Compound  Symmetry  System  Method  Remark  Highest phonon wavenumber at q = 0 (without LO–TO splitting) [cm⁻¹]
Rb<sub>2</sub>YGaBr<sub>6</sub>  #148  -  HSE06  without LO-TO splitting  179
Pb<sub>2</sub>MgN<sub>6</sub>C<sub>6</sub>O<sub>6</sub>  #148  on the lattice of Ba2MgN6C6O6  MACE-MPA-0 (machine-learned potential)  without LO-TO splitting  1460
GaAu<sub>2</sub>Cu<sub>9</sub>  #164  -  PBEsol  without LO-TO splitting  233
TaBS  R-3m  on the lattice of TaBSe  rVV10  without LO-TO splitting  609